r2SCAN+U run on CrSbO4 in P-421m finished: largest atomic moment = 2.42 μB, magnetisation = 0.00 T, lead of parallel spins over the best other order = -10 meV per magnetic atom
r2SCAN+U run on As1 Cs2 Fe1 O5 in Ama2 finished: energy of formation = -1.83 eV per atom
r2SCAN+U run on sodium tetrafluoroferrate(III) (NaFeF₄) in Cmmm finished: theoretical band gap = 3.40 eV
DFT-r2SCAN run on Ca2 O4 V1 in Cmce finished: density = 3.92 g/cm³, cohesive energy = 5.96 eV/atom, states at Fermi level = 0.251 per eV per atom
DFT-r2SCAN run on MnPd4Cu3 in Im-3m finished: density = 10.23 g/cm³, cohesive energy = 4.17 eV/atom, states at Fermi level = 0.23 per eV per atom
DFT-r2SCAN run on O3 Re1 Sr1 in Pnma finished: density = 8.58 g/cm³, energy above competing phases = 62 meV/atom, cohesive energy = 5.88 eV/atom
DFT-r2SCAN run on Bi1 Na2 Pt1 in F4̄3m finished: net moment = 0.00 μB per atom
PBE0 run on Sc2O2(SO4) in I222 finished: theoretical band gap = 6.38 eV
DFT-r2SCAN run on Al1 B1 Mg2 O5 in P2/m finished: net moment = 0.00 μB per atom
DFT-r2SCAN run on Ir1 K4 O4 in C2/m finished: density = 4.02 g/cm³, energy above competing phases = -93 meV/atom, cohesive energy = 3.83 eV/atom
DFT-r2SCAN run on C1 Ca1 Mg1 in P4/nmm finished: volume = 15.6 Å³ per atom
DFT-PBE run on Heusler Cu₂TiAl finished: net moment = 0.00 μB per atom